[DFT (PBEsol)] Mg₂Cd₂S₃Te (R3m) (remark: without LO-TO splitting): highest Γ-point phonon frequency = 372 cm-1
[SevenNet-0 (machine-learned potential)] InBiO₂ (P6₃/mmc) (remark: without LO-TO splitting): highest Γ-point phonon frequency = 515 cm-1
[HSE06 hybrid DFT] AgCdIrH₆ (F4̄3m) (remark: without LO-TO splitting): highest Γ-point phonon frequency = 2135 cm-1
[MACE-MPA-0 (machine-learned potential)] HfTiSi (I4/mmm) (remark: without LO-TO splitting): highest Γ-point phonon frequency = 332 cm-1
[r2SCAN meta-GGA] LiAlSe2O8 (C2/m) (remark: without LO-TO splitting): highest Γ-point phonon frequency = 1000 cm-1
[DFT (PBEsol)] Mg₅SeTe₄ (I4̄m2), -3% equibiaxial strain in (001), other strain components zero (remark: without LO-TO splitting): highest Γ-point phonon frequency = 313 cm-1
[HSE06 hybrid DFT] TaV₂ Laves phase (Fd3̄m), [110] axis strained uniaxially by -2% (remark: without LO-TO splitting): highest Γ-point phonon frequency = 329 cm-1
[PET-OMAD-S (machine-learned potential)] MgTe (R3m) (remark: without LO-TO splitting): highest Γ-point phonon frequency = 264 cm-1